Computed values

MgTl2P2 (P63/mmc) by DFT (r2SCAN) → volume 24.1 Å³ per atom